Calculated properties

At the r2SCAN meta-GGA level, the rhombohedral Ni3Pd2Co3(11-20) surface (space group R3m, no. 160) (5.1 Å film) shows a density of states within about 0.2 eV of the Fermi energy of 0.764 states/eV per atom, a spin polarization P close to the Fermi level of -62.01 % and a largest local spin magnetic moment μ_spin of 2.137 μB.
At the HSE06 hybrid DFT level, the (0001) surface of Co (space group P6/mmm) (8.8 Å film) (remark: doubtful: the run may have ended in a false, metastable or unconverged electronic or spin state) shows a density of states within about 0.2 eV of the Fermi energy of 0.170 states/eV per atom, a spin polarization P close to the Fermi level of 16.18 % and a largest local spin magnetic moment μ_spin of 2.177 μB.
According to r2SCAN meta-GGA, the (11-20) surface of SrNiAl2 (space group R3m) (10.5 Å film) (remark: doubtful) has a density of states within about 0.2 eV of the Fermi energy of 0.543 states/eV per atom.
According to HSE06 hybrid DFT, a (100) film of LaIrAl3 (about 9 Å thick, with In for the outermost Al) (remark: doubtful) has a density of states within about 0.2 eV of the Fermi energy of 0.530 states/eV per atom.
According to BLYP, a thin (11-20)-oriented layer of CuO2Br (about 9 Å thick (on the ordered crystal's own axes)) has a density of states within about 0.2 eV of the Fermi energy of 0.749 states/eV per atom and a largest local spin magnetic moment μ_spin of 0.006 μB.
At the r2SCAN meta-GGA level, a thin (010)-oriented layer of Rh3Mn2Ge (about 13 Å thick (on the ordered crystal's own axes), with Fe for the outermost Mn) shows a density of states within about 0.2 eV of the Fermi energy of 0.391 states/eV per atom, a spin polarization P close to the Fermi level of 17.46 % and a largest local spin magnetic moment μ_spin of 4.004 μB.
At the HSE06 hybrid DFT level, the (010) surface of RhPd5 (space group Cmmm) (11.6 Å film) shows a density of states within about 0.2 eV of the Fermi energy of 0.981 states/eV per atom.
According to TASK, the orthorhombic In2IrO6(001) surface (space group Pnnm, no. 58) (13.1 Å film) has a density of states within about 0.2 eV of the Fermi energy of 0.521 states/eV per atom.